thermal ALD of Ni2Si on Ni-terminated δ-Ni2Si(100) (axes b < a < c) from Ni(EtCp)2, then SiHCl3, then H2, doses: 10 Pa for 2 s then 100 Pa for 10 s then 100 Pa for 10 s, with 5 s purges
functional: a mean-field microkinetic model on optB88-vdW//rev-vdW-DF2 (worse than guessing on published processes)
remark: this model missed its lab check; growth from the precursor alone may be false; the model has no sink for the precursor's carbon, so any that stays limits growth; unlimited, CVD-like growth from an endless supply of gas, with solid C favoured; not yet steady
net growth per cycle of nickel at a deposition temperature of 300 °C: 0.50 atoms/nm²
net growth per cycle of silicon at a deposition temperature of 300 °C: 0.25 atoms/nm²

NiSi grown by thermal ALD on Ni/Si-terminated NiSi(111) with a Ni(EtCp)2 → SiH4 cycle, doses: 10 Pa for 2 s then 100 Pa for 10 s, with 5 s purges
functional: a mean-field microkinetic model on r2SCAN+rVV10//rev-vdW-DF2 (worse than guessing on published processes)
remark: this model missed its lab check; growth from the precursor alone may be false; the model has no sink for the precursor's carbon, so any that stays limits growth; self-limited growth, off the film's composition, with solid SiC favoured
net growth per cycle of nickel at a deposition temperature of 200 °C: 0.82 atoms/nm²
net growth per cycle of silicon at a deposition temperature of 200 °C: 1.6 atoms/nm²